First-principles data

r2SCAN+rVV10 run on orthorhombic (Pca2_1) Hf0.5Zr0.5O2(001) ferroelectric capacitor with Zr(0001) electrodes at zero bias, 8 cation planes thick, ordered alloy, hcp Zr strained to fit the film, abrupt single-domain model, polarization counted from cubic fluorite, polarized from bottom to top, with one O moved from the film's outermost layer into the electrode at the bottom interface, one per 79 Å², neutral cell, planes counted from the interface that the polarization points away from (remark: not checked against measurements; the electrode is strained by up to 6.6%; an electrode reconstructed) finished: mean cation Bader charge q_Bader in cation plane 1 = 2.17 e, mean cation Bader charge q_Bader in cation plane 2 = 2.66 e, mean cation Bader charge q_Bader in cation plane 3 = 2.67 e, mean cation Bader charge q_Bader in cation plane 4 = 2.67 e, mean cation Bader charge q_Bader in cation plane 5 = 2.67 e, mean cation Bader charge q_Bader in cation plane 6 = 2.67 e
HSE06 on r2SCAN geometries run on a-InGaZnO (In:Ga:Zn = 1:1:2), O atom (bonded to 2 In and 2 Zn at 2.01 to 2.18 Å), defect-free, quenched sample 8 (remark: such values missed their lab check; a learned potential made the glass) finished: ¹⁷O quadrupolar coupling constant C_Q = -4.41 MHz
PBEsol on HSE06 geometries run on ZrO2/SiO2 on a (001)-oriented silicon substrate, Si dangling bond (backed by three Si) (charge 0; spin moment 1 μB; 0.6 Å into the Si from the Si/SiO2 interface at the channel's upper face; nearest its centre are Si at 0.0 Å, Si at 2.3 Å and Si at 2.4 Å) in a stack (remark: atoms' shifts narrowly missed their lab check; one small model of the interface) finished: defect-induced initial-state ΔEB(Si 2p) for one atom at a distance of 0.0 Å from the defect center = 0.19 eV, defect-induced initial-state ΔEB(Si 2p) for one atom at a distance of 2.3 Å from the defect center = 0.04 eV, defect-induced Si 2p core-level binding energy shift (initial-state approximation, mean of 2 atoms at 2.4 Å from the defect centre) = 0.04 eV, defect-induced initial-state ΔEB(Si 2p) for one atom at a distance of 3.4 Å from the defect center = 0.05 eV, defect-induced initial-state ΔEB(O 1s) for one atom at a distance of 3.5 Å from the defect center = 0.00 eV, defect-induced initial-state ΔEB(Si 2p) for one atom at a distance of 3.5 Å from the defect center = 0.03 eV
HSE06 on r2SCAN geometries run on amorphous ternary oxide containing indium and gallium in a mole ratio of 1 to 2, O atom (bonded to 1 In and 2 Ga; 1.69 Å from the defect) at interstitial H (charge +1; as a hydroxyl; nearest metals Ga at 2.3 Å, In at 2.6 Å, In at 2.6 Å, Ga at 2.7 Å and Ga at 2.7 Å) (remark: such values missed their lab check; a learned potential made the glass) finished: ¹⁷O quadrupolar coupling constant C_Q = 3.98 MHz
transition-state theory on RPBE with PBEsol's prefactor run on a single Ta adatom at an A step (with a square microfacet) of Pd(111) (remark: the same calculation in r2SCAN+rVV10 missed its lab check on barriers; the adatom is metastable, as it's lower once it enters or rearranges the surface; the slab's magnetism may be an artefact) finished: per-path rate constant for interlayer hopping down the step at 25 °C = 5.2e-18 s⁻¹, per-path rate constant for interlayer hopping down the step at 100 °C = 4.6e-12 s⁻¹, per-path rate constant for interlayer hopping down the step at 250 °C = 2.8e-05 s⁻¹, per-path rate constant for interlayer hopping down the step at 400 °C = 0.16 s⁻¹
RPBE//rev-vdW-DF2 run on HCO adsorbed on Ru(0001) precovered with 1.3 chd per nm², 1.59 nm² cell, chd: 1,3-cyclohexadiene (remark: the same calculation in rev-vdW-DF2 missed its lab check on clean surfaces; an adsorbed state may be short-lived; the search may have missed a lower arrangement of the layer) finished: formation energy relative to CH4(g), H2O(g) and H2(g) = 1.88 eV
harmonic transition-state theory on RPBE//rev-vdW-DF2 run on reaction Ti(CH3CH(CH2)CH3)CpCl2* → TiCpCl2* + CH3CH(CH2)CH3* on Al-terminated Al3Ti(110) (remark: an adsorbate's ring lies on the surface, and has nearly left its metal; the saddle is mainly another motion than the bond's breaking) finished: log10 of the forward rate constant in s⁻¹ at 200 °C = 7.1, log10 of the forward rate constant in s⁻¹ at 300 °C = 8.2, log10 of the forward rate constant in s⁻¹ at 400 °C = 9.0
harmonic transition-state theory on rev-vdW-DF2 run on AlH(CH3)2I* + Cu* → Al(CH3)2I* + CuH* step on Al/Cu-terminated θ-phase CuAl2(101) (remark: this method missed its lab check on barriers; a bond is so stretched that an adsorbate may be little more than its pieces; further bonds break past the saddle) finished: log10 k_fwd (s⁻¹ per site, unit coverages) at 200 °C = 8.8, log10 k_fwd (s⁻¹ per site, unit coverages) at 300 °C = 9.6, log10 k_fwd (s⁻¹ per site, unit coverages) at 400 °C = 10.2